Calculated properties

Within DFT-r2SCAN, a Ta substitutional on Hf adjacent to interstitial N in m-hafnium(IV) oxide (most favourable atomic arrangement for each defect charge) (remark: the pair may not be bound; not checked against measurements) is found to have a defect relaxation volume in charge state +3 at EF = E_VBM of 0.7 Å³ and a ΔV_rel (q = +3, EF = EC) of 3.3 Å³.